compound & symmetry & system & functional & remark & result \\
\hline
AlB2P2Sb & P3m1 & - & r2SCAN & - & average volume per atom 17 Å³/atom \\
Hf2VC3 & I4/mmm & (110) surface, 6.7 Å film & rev-vdW-DF2 & doubtful: it includes the strain energy of another functional's geometry & γ_surf 1.7 J/m2 \\
Pt4Bi3SbSe4 & Cm & - & PBEsol & doubtful: the average over energy may be far from the value at the Fermi level itself, and can even change the other way & electronic density of states near the Fermi level (within about 0.4 eV) 0.426 states/eV per atom \\
orthorhombic LaMn2NSi & Cmcm, no. 63 & - & r2SCAN & not the ground state & electronic density of states near the Fermi level (within about 0.2 eV) 0.768 states/eV per atom; DOS spin polarization near EF 30.19 %; maximum site-projected spin moment 2.359 μ_B \\